Calculations on the band of the symmetric C-H stretch of CH2 bonded to C and Mo (one mode per cell) at the reacting site after the step O-MoCl4* + AlEt3 → O-MoEtCl3* + AlEt2Cl (earlier: MoCl5 binds at O-H and loses Cl as HCl) on α-cristobalite SiO2(101) with a single-silanol density of 4.9 nm⁻² (simulation cell of 1.6 nm²) with r2SCAN+rVV10 (remark: the product may have lower forms) yield an average interatomic distance in the bonds that stretch of 1.091 Å and an axial component of the bond's Cartesian interatomic force constant of 30.6 eV/Å².

With DFT-PBEsol, we obtain for the band of the C-O stretch of CO bonded to Ni (one mode per cell) at the reacting site after the step Ni(CO)4 → Ni(CO)3* + CO* on bare (111)-oriented Rh (simulation cell of 1.0 nm²) (remark: the product may have lower forms) an average interatomic distance in the bonds that stretch of 1.146 Å.